DFT results

G0W0 from r2SCAN, with spin-orbit coupling where it matters, at 300 K run on high-temperature BaGeO3, start: r²SCAN, carriers: electrons finished: G0W0 electron density-of-states effective mass = 0.37 m0